1. bare Ge(100) p(2×2) surface with tilted dimers, C atom (in CH3; bonded to 3 H, and to Ge of the surface) of reacted GaMe3 (split into C2H6Ga (on Ge) and CH3 (on Ge)), surface coverage 0.78 nm⁻²: r2SCAN on r2SCAN+rVV10 geometries (remark: other products may be lower) Bader charge of C (ground state) -0.36 e, Bader charge of C (with the core hole, counting its charge) -1.23 e, adsorbate's gain of Bader electrons with the core hole (which overstates the charge transfer) 0.41
2. 4H-SiC (P63mc), interstitial C next to interstitial N, 4H polytype, charge +1, on the Si site with 4 C at 1.89 to 1.90 Å and the C site with 4 Si at 1.88 to 1.90 Å, atom: C with 2 C at 1.34 to 1.42 Å and 1 Si at 1.71 Å, part of the defect: DFT (r2SCAN) Bader charge of C (ground state) -0.80 e
3. amorphous HfO2 surface with OH at an areal density of 6.7 nm⁻², C atom (bonded to 2 H and 2 C; one of 4 alike) of intact adsorbed HexSH, surface coverage 0.84 nm⁻²: r2SCAN on r2SCAN+rVV10 geometries (remark: one small patch, and a learned potential made the glass) Bader charge of C (ground state) 0.06 e, Bader charge of C (with the core hole, counting its charge) -1.05 e, adsorbate's gain of Bader electrons with the core hole (which overstates the charge transfer) 0.07, range of the initial-state C 1s shifts over the like atoms (highest less lowest) 0.69 eV
4. α-cristobalite SiO2(101) surface with 4.9 single silanol groups per nm², C atom (in C2H5Al; bonded to 2 H and Al) of the adsorbed product of the step O-AlMe2* + H → O-AlMe(CH2)* + H2 (earlier: AlMe3 monomer binds at O-H and loses Me as CH4), surface coverage 0.61 nm⁻²: r2SCAN on r2SCAN+rVV10 geometries (remark: the product may have lower forms) Bader charge of C (ground state) -0.74 e, local spin moment of C (ground state) 0.43 μB
5. hydroxylated monoclinic ZrO2(-111), with 4.5 bridging OH per nm², C atom (in C3H5O2; bonded to 2 H and 2 C) of reacted EtCOOH (split into C3H5O2 (on Zr) and H (on O)), coverage 0.75 per nm²: r2SCAN on r2SCAN+rVV10 geometries (remark: other products may be lower) Bader charge of C (ground state) 0.02 e, Bader charge of C (with the core hole, counting its charge) -1.07 e, adsorbate's gain of Bader electrons with the core hole (which overstates the charge transfer) 0.13
6. hydroxyl-covered (0001) face of alpha-Al2O3 bearing 15.3 bridged OH groups per square nanometre, C atom (bonded to 3 H and O; one of 4 alike) of intact adsorbed Sn(OMe)4, surface coverage 0.73 nm⁻²: r2SCAN on r2SCAN+rVV10 geometries Bader charge of C (ground state) 0.55 e, Bader charge of C (with the core hole, counting its charge) -0.56 e, adsorbate's gain of Bader electrons with the core hole (which overstates the charge transfer) 0.09, range of the initial-state C 1s shifts over the like atoms (highest less lowest) 0.21 eV
7. bare (110) face of RuAl, C atom (in C4H11NSi; bonded to 3 H and C; C-C 1.51 Å) of reacted SiH3(NEt2) (split into C4H11NSi (on Al and Ru) and 2 × H (on Ru)), surface coverage 1.00 nm⁻²: r2SCAN on r2SCAN+rVV10 geometries (remark: other products may be lower) Bader charge of C (ground state) 0.02 e, Bader charge of C (with the core hole, counting its charge) -1.11 e, adsorbate's gain of Bader electrons with the core hole (which overstates the charge transfer) 0.53
8. adsorbate-free W(110), C atom (bonded to 3 H and N; one of 2 alike) of intact adsorbed 1,3-dimethylimidazol-2-ylidene, surface coverage 0.88 nm⁻²: r2SCAN on r2SCAN+rVV10 geometries Bader charge of C (ground state) 0.36 e, Bader charge of C (with the core hole, counting its charge) -0.79 e, adsorbate's gain of Bader electrons with the core hole (which overstates the charge transfer) 0.62